Calculated properties

Calculations on the (001) surface of WMo (Imma) (4.5 Å film) with DFT-LDA yield a theoretical band gap of 0.00 eV.
With r2SCAN meta-GGA, we obtain for ordered Na2Se0.25S0.75 (No. 221) (remark: doubtful: it includes the strain energy of another functional's geometry) an energy of mixing from Na2S and Na2Se in the Fm-3m structure of 3.153 meV/atom.